Within DFT (r2SCAN), palladium on the copper site (site 2 of 4) in SrCa<sub>3</sub>Cu<sub>4</sub> in P3m1 (1 out of 16) is found to have a N(E) within ~0.4 eV of E<sub>F</sub> of 0.576 states/eV per atom. a Mg<sub>6</sub>AuGa(1 0 0) slab in I4/mmm (9.8 Å slab) was studied in DFT (r2SCAN), where its N(E) within ~0.2 eV of E<sub>F</sub> equals 0.336 states/eV per atom. Within r²SCAN+D3(BJ), TiSe<sub>2</sub> in C2/m is found to have a lattice constant a of 6.122 Å, a b of 3.532 Å and a lattice constant c of 6.562 Å. A (100) thin film of Sc<sub>2</sub>PdSi<sub>2</sub> (≈13-Å-thick layer with the outermost Sc substituted by Lu, indices in the ordered crystal's lattice basis) was studied in hybrid DFT (HSE06), where its N(E) within ~0.2 eV of E<sub>F</sub> equals 0.451 states/eV per atom. A neutral yttrium-on-osmium antisite defect in Ra<sub>2</sub>YOsO<sub>6</sub> in I4/mmm (supercell of 40 atoms) was studied in r²SCAN+rVV10 (remark: not the ground state), where its total spin magnetic moment of the cell equals 7 μB and its largest local magnetic moment (spin contribution) equals 1.212 μB. Iodine on the bromine site (site 2 of 3) in a sheet of AuAlClBr<sub>3</sub> (1 out of 18) was studied in DFT (PBEsol) (remark: doubtful), where its VBM depth below vacuum equals 6.6 eV. The (010) surface of Si4C3Ge in Pmn21 (11.5 Å film) was studied in DFT (r2SCAN), where its vacuum work function equals 4.6 eV. Au substituting for Mg (site 2 of 2) in MgS in Pmmn (1 in 24) was studied in DFT (PBEsol), where its ΔE<sub>sub</sub> equals 3.9 eV. Within DFT (PBEsol), LiBi<sub>3</sub>O<sub>4</sub>At<sub>2</sub> in Amm2 (remark: without LO-TO splitting) is found to have a highest-frequency Γ mode without LO–TO splitting of 492 cm-1. CsRbNbVN<sub>4</sub> in F-43m was studied in rSCAN, where its theoretical bandgap equals 1.3 eV. Within vdW-DF-cx, a neutral gallium-on-tellurium antisite defect in a sheet of Ga<sub>2</sub>TeSe (supercell of 32 atoms) (remark: doubtful) is found to have a total spin magnetic moment of the cell of 0.500 μB and a largest local magnetic moment (spin contribution) of 0.127 μB. The neutral sulfur vacancy (site 3 of 5) in a sheet of Hf<sub>2</sub>TiS<sub>5</sub>Se (supercell of 27 atoms) was studied in r²SCAN+D3(BJ)-ATM, where its total spin magnetic moment of the cell equals 2 μB and its largest local magnetic moment (spin contribution) equals 0.452 μB. Mg<sub>2</sub>Y<sub>3</sub> in P4/mmm was studied in hybrid DFT (HSE06), where its N(E) within ~0.4 eV of E<sub>F</sub> equals 0.966 states/eV per atom. Within DFT (PBEsol), a (110) film of Mg8La (about 14 Å thick ({100} on the underlying cubic axes), with Ca for the outermost Mg) is found to have a N(E) within ~0.2 eV of E<sub>F</sub> of 0.823 states/eV per atom. The neutral sulfur vacancy in Ca<sub>2</sub>S in R-3m (24-atom supercell, Ca-rich conditions) was studied in DFT (r2SCAN), where its defect formation energy equals 0.4 eV. Within DFT (r2SCAN), a Sc<sub>4</sub>FeCo<sub>3</sub>(1 0 0) slab in I4/mmm (10.8 Å slab) is found to have a vacuum work function of 4.0 eV. Within r²SCAN+SOC, Hf substituting for U in UReB4 in Cmmm (1 in 4) (remark: doubtful: it includes the strain energy of another functional's geometry) is found to have a ΔE<sub>sub</sub> of 0.2 eV. Pb<sub>2</sub>TeSe in Pmmm was studied in GAM, where its ΔH<sub>f</sub> equals -0.4 eV atom⁻¹. Within DFT (r2SCAN), Ti3Ir2Pt in P4/mmm is found to have an atomic volume of 15 Å3/atom. Within DFT (PBEsol), RuNi2Cu in R3m (remark: without LO-TO splitting) is found to have a highest-frequency Γ mode without LO–TO splitting of 293 cm-1. Within hybrid DFT (HSE06), manganese on the vanadium site in HfVGa in I4/mmm (1 out of 10) is found to have a N(E) within ~0.4 eV of E<sub>F</sub> of 0.567 states/eV per atom. LaYAg<sub>2</sub> in Fm-3m was studied in MS-B86bl, where its N(E) within ~0.4 eV of E<sub>F</sub> equals 0.859 states/eV per atom. The neutral cerium vacancy in CeNiSb<sub>2</sub> in P4/nmm (supercell of 32 atoms) was studied in AM05, where its N(E) within ~0.4 eV of E<sub>F</sub> equals 2.408 states/eV per atom. Within r²SCAN+D3(BJ), the neutral tantalum vacancy in TaPtTe<sub>5</sub> in P2<sub>1</sub>/m (supercell of 28 atoms) is found to have an average displacement of first-nearest-neighbor atoms away from the defect site of 0.201 Å and a maximum host-atom displacement Δr<sub>max</sub> of 0.538 Å. Within MACE-MPA-0 (machine-learned potential), Ti<sub>4</sub>TaN<sub>4</sub> in I4/m is found to have a Hill-averaged shear modulus G<sub>H</sub> of 141.6 GPa, a Hill-averaged Young's modulus of 354.4 GPa, a C11 of 444.2 GPa, a C12 of 144.5 GPa, a C13 of 124.2 GPa and a C33 of 464.0 GPa. Within HISS, a TaNbMoMn(1 1 0) slab in P4mm (6.6 Å slab) is found to have a largest local magnetic moment (spin contribution) of 4.069 μB. Within DD-r²SCANH, platinum on the gallium site in chalcopyrite AgGaS<sub>2</sub> in I-42d (1 out of 8) (remark: doubtful: the run may have ended in a false, metastable or unconverged electronic or spin state) is found to have a theoretical largest energy gap near the Fermi level of 0.788 eV, a theoretical energy separation between the highest filled and lowest empty states of 0.000 eV, a total spin magnetic moment of the cell of 1 μB and a largest local magnetic moment (spin contribution) of 0.440 μB. Measurements on undoped AgGaS2 (I-42d) find a band gap of 2.7 eV. A neutral Si-on-Mg antisite in MgCu2SiS2Se2 in C2 (32-atom cell, from the pure elements) was studied in hybrid DFT (HSE06), where its defect formation energy equals 4.2 eV. A (11-20) thin film of RbRuF<sub>6</sub> (~8 Å thick, outermost F replaced by Br) was studied in HISS, where its VBM depth below vacuum equals 8.3 eV. The (0 1 0) face of monoclinic Cd5SSeTe3 in Cm, monoclinic (4.4 Å film) was studied in HISS, where its VBM depth below vacuum equals 6.4 eV. Cu<sub>2</sub>ZnO<sub>4</sub> in R3m was studied in DFT (LDA), where its N(E) within ~0.4 eV of E<sub>F</sub> equals 0.711 states/eV per atom. Y<sub>5</sub>C in R-3m was studied in hybrid DFT (HSE06), where its N(E) within ~0.4 eV of E<sub>F</sub> equals 0.952 states/eV per atom.